Simulation summary

Q: What does r²SCAN give for AlYSe (space group P4/nmm)?
A: The computed band-gap energy is 0.00 eV.

Task: estimate the r²SCAN result for the (10-13) surface of W2ReC3 (space group P-6m2).
Answer: surface formation energy 3.78 J/m2

Q: What does r²SCAN give for Sn₃InCu₄Mg₄ (space group P-43m)?
A: The crystal density is 5.76 g/cm3, the decomposition energy ΔE_d (compound minus competing phases) is 13 meV atom⁻¹, the cohesion energy is 3.05 eV atom⁻¹ and the density of states at the Fermi level is 0.33 per eV per atom.

Task: estimate the HSE result for TaCsO₃ (space group C2/m).
Answer: computed band-gap energy 5.05 eV